First-principles data

* Si3CO8 [No. 1]: PBEsol average electronic part of the relative permittivity 2.280, polarization-averaged long-wavelength refractive index 1.510